Simulation summary

1. Ba4InIr [C2/c, no. 15]: r2SCAN intraband plasma frequency 1.82 eV, root-mean-square Fermi velocity 3.27 ×10⁵ m/s, ρ·λ 54.6 ×10⁻¹⁶ Ω m², lowest Drude plasma frequency 1.33 eV, largest intraband plasma frequency 2.46 eV, ρλ product along the best axis 35.9 ×10⁻¹⁶ Ω m²
2. Rh2Sr3Zn2 [Pbcm, no. 57]: r2SCAN intraband plasma frequency 1.91 eV, root-mean-square Fermi velocity 2.83 ×10⁵ m/s, ρ·λ 41.8 ×10⁻¹⁶ Ω m², lowest Drude plasma frequency 1.85 eV, largest intraband plasma frequency 1.98 eV, ρλ product along the best axis 37.7 ×10⁻¹⁶ Ω m²